Simulation summary

- K2GaCoO4 in Pm, at the lattice parameters of K2AuCoO4: HSE net moment 0.00 μB per atom